Simulation summary

revPBE run on ZrTe₂, 2D form, biaxial strain ε∥ = +1.5% (remark: doubtful) finished: E_strained − E_unstrained = 1.940 meV per atom
DFT (PBE) run on PtCoSi₂ in P2₁/m, No. 11 finished: density ρ = 9.533 g/cm³, average nearest-neighbor distance = 2.329 Å, cell length a = 5.274 Å, b = 3.448 Å, cell parameter along the c axis = 5.943 Å, β (conventional cell) = 90.69 degrees
PBE+D3(BJ) run on ordered InSe₀.₂₅S₀.₇₅ in P1, No. 1, under biaxial strain of +1.5% in the (001) plane finished: average volume per atom = 24.5 A^3/atom
SCAN run on Mn₆PtAl₂ in P6̄2m, No. 189 (remark: doubtful) finished: average volume per atom = 11.6 A^3/atom
DFT (PBE) run on ordered Hg₀.₂₅Cd₀.₇₅S₀.₇₅Se₀.₂₅ in P3m1, No. 156 finished: frequency of the lowest Γ-point optical mode (negative values denote imaginary frequencies) = 24.98 cm-1
DFT (PBE) run on Dy₄Fe₇P₂ in Pbam, No. 55 finished: cell length a = 6.909 Å, b = 17.36 Å, cell parameter along the c axis = 3.630 Å
rSCAN run on LiMnAs in P4/nmm, +1% biaxial strain in the (001) plane finished: magnetization M = 0.00 μ_B/atom
DFT (PBEsol) run on NbVO5 in Cm, +1.2% biaxial strain in the (010) plane (remark: doubtful) finished: cell parameter along the c axis = 4.058 Å, smallest first-neighbour distance of vanadium = 1.589 Å
DFT (PBE) run on MnCoP in Pnma, No. 62, under biaxial strain of -2.25% in the (001) plane finished: longest P bond length in the first coordination shell = 2.489 Å, strain along the (001) plane normal = 1.663 %
HSE06 hybrid DFT run on Bi₂FeAlO₆ in R3, No. 146, shear strain of +2.25% between the [11̄00] and [0001] directions finished: highest spin magnetic moment among all atomic sites = 4.192 Bohr magnetons
PBE+D3(BJ) run on ordered W₀.₅Mo₀.₅SSe in P3m1, No. 156, under biaxial strain of -1.2% in the (0001) plane (remark: doubtful: the gap is so narrow that the bands may be inverted) finished: electron effective mass m* = 0.68 m0
DFT (PBE) run on Cu₆InSn in Pmm2, No. 25 (remark: doubtful) finished: cell parameter along the c axis = 5.111 Å